Calculated properties

the Re–Tl pair (neutral atoms, isolated) (lowest electronic state found, relative to the separate atoms) was studied in scalar-relativistic PBE0 (remark: not checked against measurements), where its E_int at R = 0.45 Å equals 7968.2 eV, its E_int at R = 0.5 Å equals 5536.7 eV, its E_int at R = 0.6 Å equals 2854.1 eV, its E_int at R = 0.7 Å equals 1588.5 eV, its E_int at R = 0.8 Å equals 923.8 eV and its E_int at R = 0.9 Å equals 555.9 eV.
the Tc–Re pair (neutral atoms, isolated) (lowest electronic state found, relative to the separate atoms) was studied in scalar-relativistic ωB97M-V (remark: not checked against measurements), where its E_int at R = 0.35 Å equals 10736.6 eV, its E_int at R = 0.4 Å equals 7352.4 eV, its E_int at R = 0.45 Å equals 5120.4 eV, its E_int at R = 0.5 Å equals 3606.7 eV, its E_int at R = 0.6 Å equals 1924.8 eV and its E_int at R = 0.7 Å equals 1099.6 eV.
Within scalar-relativistic MP2, the La–Pb pair (neutral atoms, isolated) (lowest electronic state found, relative to the separate atoms) (remark: not checked against measurements; less sure, as one determinant describes the pair poorly) is found to have an E_int at R = 0.8 Å of 965.9 eV.
Within scalar-relativistic Hartree-Fock, an isolated pair of neutral Os and Hg atoms (lowest electronic state found, relative to the separate atoms) (remark: not checked against measurements) is found to have an E_int at R = 0.45 Å of 7979.3 eV, an E_int at R = 0.5 Å of 5542.3 eV, an E_int at R = 0.6 Å of 2855.0 eV, an E_int at R = 0.7 Å of 1589.6 eV, an E_int at R = 0.8 Å of 924.1 eV and an E_int at R = 0.9 Å of 554.9 eV.